SiH2(NHtBu)2 adsorbed on W(110), with half a layer of O in threefold hollows (2×1), intact molecule, surface coverage 0.59 nm^-2; vdW-DF2 (remark: at best metastable, as a reacted form is lower in r2SCAN+rVV10); shortest bond from adsorbate H to surface W 2.01 Å